Calculated properties

## Sn₃Ge [Cc, monoclinic]
r²SCAN results
mean distance from Sn to its 4 nearest neighbours: 2.811 Å
mean distance from Ge to its 4 nearest neighbours: 2.681 Å

## AlIn₃Sb₂Bi₂ [Fmm2, orthorhombic]
PBE+D3 results
density of states within about 0.4 eV of the Fermi level: 0.327 states/eV per atom